Calculated properties

HSE06 predicts that a pair made of Al-site Zn and a vacancy on the N sublattice (Zn_Al–V_N) in wurtzite AlN in #186 (charge +1, spin 1/2, about Cs symmetry, nucleus: Al with 4 N at 1.88 to 1.91 Å, 2.99 Å from the atom with the most spin, mean of 2 alike) has an e²qQ/h of ²⁷Al of -2.87 MHz, an electric field gradient asymmetry parameter of 0.86, a local spin population from Voronoi analysis of 0.003 electrons, a site-projected net spin of s character (PAW sphere) of 0.001 electrons and a l = 1 component of the spin population in the atom's PAW sphere of 0.001 electrons.
PBEsol on HSE06 geometries gives Al-site Co (Co_Al) in alpha-Al2O3 in #167 (charge -1, spin 3/2, about C3 symmetry, nucleus: Al with 6 O at 1.86 to 1.98 Å, 3.44 Å from the atom with the most spin, mean of 3 alike) an e²qQ/h of ²⁷Al of -4.26 MHz and a local spin population from Voronoi analysis of 0.002 electrons.